Calculated properties

The (001) surface of LaCo4B4 (P42/n) (7.5 Å film) was studied in r²SCAN+rVV10, where its work function φ equals 3.77 eV. tetragonal MnCoZn2(100) surface (I4/mmm) (5.5-Å-thick slab) was studied in DFT-r2SCAN, where its work function φ equals 4.16 eV. tetragonal Pd5Ag(110) surface (P4/mmm) (11.7-Å-thick slab) was studied in MS1, where its work function φ equals 4.87 eV. tetragonal LaRhPtAl2(100) surface (P4/nmm) (8.7-Å-thick slab) was studied in vdW-DF3-opt1, where its work function φ equals 3.97 eV. Within DFT-r2SCAN, monoclinic La6BiSe5(010) surface (C2/m) (6.5-Å-thick slab) is found to have a work function φ of 2.18 eV. A (100) thin film of BaPd2Sb2 (t ≈ 7 Å, outermost Pd atoms replaced with Cu) was studied in vdW-DF3-opt1, where its work function φ equals 3.95 eV. tetragonal Sr2Pd(101) surface (I4/mcm) (5.1-Å-thick slab) was studied in DFT-r2SCAN, where its work function φ equals 2.48 eV. Within HSE12, a (110) thin film of MnFe3PtPd (film thickness ~8 Å, plane indexed on the ordered lattice, Ni replacing the outermost Mn atoms) is found to have a work function φ of 4.57 eV. The (100) surface of Zr6PtPd (I4/mmm) (9.3 Å film) was studied in DFT-HSE06, where its work function φ equals 3.78 eV. Within DFT (LDA), hexagonal MoCo5(10-10) surface (P-62m) (11.3-Å-thick slab) is found to have a work function φ of 4.45 eV. hexagonal MgPtSn(10-10) surface (P-62m) (17.2-Å-thick slab) was studied in DFT-HSE06, where its work function φ equals 4.50 eV. The (110) surface of MnPtCuAl (F-43m) (8.5 Å film) was studied in DFT-HSE06, where its work function φ equals 4.51 eV. cubic Mn2IrAl(110) surface (F-43m) (8.3-Å-thick slab) was studied in DFT-r2SCAN, where its work function φ equals 4.55 eV. Within DFT (LDA), the (100) surface of HfTiB4 (I-4m2) (8.0 Å film) is found to have a work function φ of 4.82 eV. orthorhombic ScIrGa(100) surface (Pnma) (12.6-Å-thick slab) was studied in optB86b-vdW, where its work function φ equals 3.34 eV. A (100) thin film of YPdBC (thickness: approx. 9 Å, indexing: ordered cell) was studied in DFT-PBEsol, where its work function φ equals 3.77 eV. Within v2-sregTM, a sheet of VPtS4 (C2/m) (1 layer) is found to have a work function φ of 6.08 eV. tetragonal NbNi(101) surface (P4/mmm) (13.2-Å-thick slab) was studied in DFT-PBEsol, where its work function φ equals 4.73 eV. tetragonal LaCoSb2(100) surface (P4/nmm) (10.9-Å-thick slab) was studied in DFT-r2SCAN, where its work function φ equals 3.96 eV. The (110) surface of WCo5Al4 (P4/mmm) (3.9 Å film) was studied in DFT-PBEsol, where its work function φ equals 4.63 eV. trigonal KRuTeO6(11-20) surface (P312) (10.4-Å-thick slab) was studied in DFT-PBEsol (remark: not the ground state; doubtful: the run may have ended in a false, metastable or unconverged electronic or spin state), where its work function φ equals 5.48 eV. hexagonal Mg4PtPdGe2(11-20) surface (P-6m2) (8.8-Å-thick slab) was studied in optB88-vdW, where its work function φ equals 4.11 eV. Within DFT-r2SCAN, trigonal Ba5Sr2Au2(11-20) surface (P-3m1) (6.7-Å-thick slab) is found to have a work function φ of 2.41 eV. Within r²SCAN+SOC, the (110) surface of Mg3PtPd (Cmcm) (8.8 Å film) is found to have a work function φ of 3.72 eV. orthorhombic YZr2Ga(010) surface (Cmcm) (10.3-Å-thick slab) was studied in HISS, where its work function φ equals 3.17 eV. rhombohedral Mg3Au2Ag2(0001) surface (R-3m) (13.4-Å-thick slab) was studied in DFT (LDA) (remark: doubtful), where its work function φ equals 3.88 eV. Within TM, tetragonal WPtAu(100) surface (P4/nmm) (6.9-Å-thick slab) is found to have a work function φ of 4.82 eV. tetragonal CaAu4Cd2(100) surface (I4/mmm) (3.5-Å-thick slab) was studied in DFT-r2SCAN, where its work function φ equals 4.85 eV. Within DFT-HSE06, tetragonal Pt2Ag3(101) surface (I4/mmm) (5.5-Å-thick slab) is found to have a work function φ of 4.68 eV. Within optB88-vdW, a sheet of Hf3Se2 (I4/mmm) (3 layers) is found to have a work function φ of 4.26 eV. Within DFT-r2SCAN, tetragonal YCuAs2(100) surface (I4/mmm) (3.9-Å-thick slab) is found to have a work function φ of 4.15 eV. Within vdW-DF3-opt2, monoclinic CaZn3Ge2(100) surface (C2/m) (14.4-Å-thick slab) is found to have a work function φ of 4.35 eV.